AuCs₃Ge₄ (Pmmn), 300 K; DFT (r2SCAN); median mean free path of heat-carrying phonons: 12 nm; κ-weighted median phonon speed: 1.2 km s⁻¹; median relaxation time of heat-carrying phonons: 8.7 ps
ZrSeS (P2₁/m), 300 K; r²SCAN+rVV10; median mean free path of heat-carrying phonons: 59 nm; κ-weighted median phonon speed: 3.0 km s⁻¹; median relaxation time of heat-carrying phonons: 22 ps
SrCaGe (Pnma), at 600 K; DFT (r2SCAN); median mean free path of heat-carrying phonons: 8.5 nm; κ-weighted median phonon speed: 2.2 km s⁻¹; median relaxation time of heat-carrying phonons: 3.6 ps
Y4SnTe4 (C2/m), at 600 K; r²SCAN+rVV10; median mean free path of heat-carrying phonons: 22 nm; κ-weighted median phonon speed: 1.8 km s⁻¹; median relaxation time of heat-carrying phonons: 11 ps
tristrontium aluminate (Sr₃Al₂O₆) (I4/mmm), 300 K; DFT (r2SCAN); median mean free path of heat-carrying phonons: 20 nm; κ-weighted median phonon speed: 3.7 km s⁻¹; median relaxation time of heat-carrying phonons: 6.3 ps
orthorhombic nickel germanide (Pnma), 300 K; DFT (r2SCAN); median mean free path of heat-carrying phonons: 17 nm; κ-weighted median phonon speed: 2.7 km s⁻¹; median relaxation time of heat-carrying phonons: 5.9 ps
RuZnO₄ (P2/c), 600 K; DFT (r2SCAN); median mean free path of heat-carrying phonons: 6.8 nm; κ-weighted median phonon speed: 2.9 km s⁻¹; median relaxation time of heat-carrying phonons: 2.1 ps
BaTeF (C2/m), 300 K; r²SCAN+rVV10; median mean free path of heat-carrying phonons: 15 nm; κ-weighted median phonon speed: 1.8 km s⁻¹; median relaxation time of heat-carrying phonons: 7.8 ps
SrWN3 (P1), at 300 K; DFT (r2SCAN); median mean free path of heat-carrying phonons: 33 nm; κ-weighted median phonon speed: 2.6 km s⁻¹; median relaxation time of heat-carrying phonons: 12 ps
SrCa3Si2 (Pmc21), at 600 K; DFT (r2SCAN); median mean free path of heat-carrying phonons: 8.4 nm; κ-weighted median phonon speed: 2.6 km s⁻¹; median relaxation time of heat-carrying phonons: 2.9 ps
Ca2BN2H (Pnma), at 300 K; DFT (r2SCAN); median mean free path of heat-carrying phonons: 15 nm; κ-weighted median phonon speed: 3.1 km s⁻¹; median relaxation time of heat-carrying phonons: 4.2 ps
Co3O2F4 (P21/c), at 300 K; r²SCAN+U; median mean free path of heat-carrying phonons: 17 nm; κ-weighted median phonon speed: 3.1 km s⁻¹; median relaxation time of heat-carrying phonons: 5.0 ps
ScYS₃ (Pnma), 600 K; DFT (r2SCAN); median mean free path of heat-carrying phonons: 3.4 nm; κ-weighted median phonon speed: 2.6 km s⁻¹; median relaxation time of heat-carrying phonons: 1.3 ps
Rb2Ni3S4 (Fmmm), at 600 K; DFT (r2SCAN); median mean free path of heat-carrying phonons: 5.0 nm; κ-weighted median phonon speed: 2.0 km s⁻¹; median relaxation time of heat-carrying phonons: 2.8 ps
Pt₃CdO₆ (Cmmm), 300 K; DFT (r2SCAN); median mean free path of heat-carrying phonons: 180 nm; κ-weighted median phonon speed: 2.7 km s⁻¹; median relaxation time of heat-carrying phonons: 57 ps
cadmium selenate (CdSeO₄) (Pmn2₁), 300 K; DFT (r2SCAN); median mean free path of heat-carrying phonons: 9.1 nm; κ-weighted median phonon speed: 2.0 km s⁻¹; median relaxation time of heat-carrying phonons: 5.6 ps